{"formula": "tetragonal MoSi7C8", "sg": "I-4m2", "case": "substitutional Sb impurity at the Si site (site 1 of 2), on 1 of 14 sublattice sites", "xc": "PBEsol+DMFT", "largest lasting magnetic moment of any d shell in the paramagnetic regime [Bohr magnetons]": 1.014, "instantaneous d-shell moment (maximum over sites) [Bohr magnetons]": 1.969}
{"formula": "trigonal Mn3Se4Te2", "sg": "P3m1", "case": "neutral missing Mn atom (site 2 of 3), 36 atoms per supercell", "xc": "PBEsol+DMFT", "largest lasting magnetic moment of any d shell in the paramagnetic regime [Bohr magnetons]": 3.247, "instantaneous d-shell moment (maximum over sites) [Bohr magnetons]": 3.466}
{"formula": "cubic MoBaO3", "xc": "PBEsol+DMFT", "largest lasting magnetic moment of any d shell in the paramagnetic regime [Bohr magnetons]": 0.483, "instantaneous d-shell moment (maximum over sites) [Bohr magnetons]": 1.791}
{"formula": "triclinic CuS2C2O6F6", "sg": "P-1", "xc": "PBEsol+DMFT", "largest lasting magnetic moment of any d shell in the paramagnetic regime [Bohr magnetons]": 0.955, "instantaneous d-shell moment (maximum over sites) [Bohr magnetons]": 0.984}
{"formula": "alpha-lithium oxide", "case": "substitutional Mo impurity at the Li site, on 1 of 32 sublattice sites", "xc": "PBEsol+DMFT", "largest lasting magnetic moment of any d shell in the paramagnetic regime [Bohr magnetons]": 4.424, "instantaneous d-shell moment (maximum over sites) [Bohr magnetons]": 4.488}
{"formula": "SrAgCrSe3", "sg": "P21/m", "case": "Br substituting for Se (next to 3 Ag and 1 Cr), 16.7% Br", "xc": "PBEsol+DMFT", "largest lasting magnetic moment of any d shell in the paramagnetic regime [Bohr magnetons]": 3.972, "instantaneous d-shell moment (maximum over sites) [Bohr magnetons]": 4.076}
{"formula": "CrCo7", "sg": "Fm-3m", "case": "neutral Cr vacancy, 32-atom cell", "xc": "PBEsol+DMFT", "largest lasting magnetic moment of any d shell in the paramagnetic regime [Bohr magnetons]": 1.171, "instantaneous d-shell moment (maximum over sites) [Bohr magnetons]": 2.467}
{"formula": "cubic Zn2NiRh", "sg": "Fm-3m", "case": "(110) slab, 8.2 Å thick film", "xc": "PBEsol+DMFT", "largest lasting magnetic moment of any d shell in the paramagnetic regime [Bohr magnetons]": 0.236, "instantaneous d-shell moment (maximum over sites) [Bohr magnetons]": 1.017, "quasiparticle mass enhancement factor m*/m_b": 1.561}
{"formula": "cubic Mn2NbHf", "sg": "Fm-3m", "xc": "PBEsol+DMFT", "largest lasting magnetic moment of any d shell in the paramagnetic regime [Bohr magnetons]": 0.293, "instantaneous d-shell moment (maximum over sites) [Bohr magnetons]": 1.881}
{"formula": "monoclinic CrCuBaTe3", "sg": "P21/m", "xc": "PBEsol+DMFT", "largest lasting magnetic moment of any d shell in the paramagnetic regime [Bohr magnetons]": 3.442, "instantaneous d-shell moment (maximum over sites) [Bohr magnetons]": 3.630}
{"formula": "cubic Ni6Pd2N", "sg": "Fm-3m", "case": "(111) slab, 4.2 Å thick film", "xc": "PBEsol+DMFT", "largest lasting magnetic moment of any d shell in the paramagnetic regime [Bohr magnetons]": 0.518, "instantaneous d-shell moment (maximum over sites) [Bohr magnetons]": 1.071, "quasiparticle mass enhancement factor m*/m_b": 2.917}
{"formula": "hexagonal SnMo2WS8", "sg": "P-6m2", "case": "neutral missing S atom (site 3 of 4), 48 atoms per supercell", "xc": "PBEsol+DMFT", "largest lasting magnetic moment of any d shell in the paramagnetic regime [Bohr magnetons]": 0.153, "instantaneous d-shell moment (maximum over sites) [Bohr magnetons]": 1.781}
{"formula": "phi-Al10Mn3", "case": "substitutional Ga impurity at the Al site (13-fold site), on 1 of 20 sublattice sites", "xc": "PBEsol+DMFT", "largest lasting magnetic moment of any d shell in the paramagnetic regime [Bohr magnetons]": 1.054, "instantaneous d-shell moment (maximum over sites) [Bohr magnetons]": 2.171}
{"formula": "tetragonal Al10CuCoW4", "sg": "P4/mmm", "xc": "PBEsol+DMFT", "largest lasting magnetic moment of any d shell in the paramagnetic regime [Bohr magnetons]": 1.147, "instantaneous d-shell moment (maximum over sites) [Bohr magnetons]": 1.670}
{"formula": "Co", "sg": "Fm-3m", "case": "(111) surface, 6.0 Å film", "xc": "PBEsol+DMFT", "largest lasting magnetic moment of any d shell in the paramagnetic regime [Bohr magnetons]": 0.913, "instantaneous d-shell moment (maximum over sites) [Bohr magnetons]": 1.668, "quasiparticle mass enhancement factor m*/m_b": 2.453}
{"formula": "tetragonal Sn4CuCo", "sg": "P4/mmm", "case": "(101) slab, 3.6 Å thick film", "xc": "PBEsol+DMFT", "largest lasting magnetic moment of any d shell in the paramagnetic regime [Bohr magnetons]": 0.791, "instantaneous d-shell moment (maximum over sites) [Bohr magnetons]": 1.550, "quasiparticle mass enhancement factor m*/m_b": 1.655}